Simulation summary

Crystal & Method & Remark & n-type Schottky barrier height [eV] & p-type Schottky barrier height [eV] \\
\hline
P63/mmc Mg(0001) on Pnma LaYO3(100) & r2SCAN+rVV10 with HSE06 band edges & this method failed a lab check: a barrier's change between two metals on one substrate & 1.93 & 4.43 \\
Ag(111)/single-layer SnS₂ & r2SCAN+rVV10 with HSE06 band edges & this method failed a lab check: a barrier's change between two contacts, against spectra & 0.138 & 2.33 \\